Calculated properties

GeSeS in P$\bar{4}$m2, tetragonal, superlattice with 2/2 periodicity; TASK; mean electron mass 0.26 electron masses
CsPbAs in R3m, rhombohedral; DFT (r2SCAN); mean electron mass 0.70 electron masses
Sc$_2$Te$_3$ in I4$_1$md, tetragonal; WC; mean electron mass 2.71 electron masses
Ag$_2$AlGaO$_4$ in P$\bar{3}$m1, trigonal, superlattice with 3/3 periodicity; hybrid DFT (HSE06); mean electron mass 0.63 electron masses
ordered Ba0.5Sr0.5Se0.25S0.25Te0.5 in Pmm2, 1/1 superlattice; MS1 (remark: doubtful); mean electron mass 0.41 electron masses
LaLuV$_2$O$_8$ in P2/c, monoclinic, superlattice with 2/2 periodicity; DFT (r2SCAN); mean electron mass 1.23 electron masses
Cd$_4$MgHgSe$_4$Te$_2$ in Pmm2, orthorhombic, superlattice with 1/1 periodicity; DFT (PBEsol) (remark: doubtful: the gap is so narrow that the bands may be inverted); mean electron mass 0.04 electron masses
KNaCu2Se2 in P-3m1; TASK; mean electron mass 0.17 electron masses
Sr$_2$SiGeO$_6$ in P4/mmm, tetragonal, superlattice with 1/1 periodicity; WC; mean electron mass 0.23 electron masses
KNaCu$_2$Te$_2$ in P$\bar{3}$m1, trigonal; DFT (r2SCAN); mean electron mass 0.14 electron masses
BaSrTi2O6 in Pmm2, 1 + 1 superlattice; DFT (r2SCAN); mean electron mass 0.70 electron masses
ordered CuAl0.5In0.5Br4 in C2, 2/2 superlattice; DFT (r2SCAN); mean electron mass 0.61 electron masses
Mg$_2$Sn$_2$SbPAs$_2$ in P1, triclinic, superlattice with 1/1 periodicity; DFT (r2SCAN); mean electron mass 0.10 electron masses
BaSrMg2O8 in C2, 2 + 2 superlattice; TASK; mean electron mass 1.48 electron masses
Cs$_2$BaSrSb$_2$ in Pmma, orthorhombic, superlattice with 2/2 periodicity; DFT (r2SCAN); mean electron mass 0.27 electron masses
SrLiSbTe$_3$ in P2$_1$/m, monoclinic; DFT (r2SCAN); mean electron mass 0.21 electron masses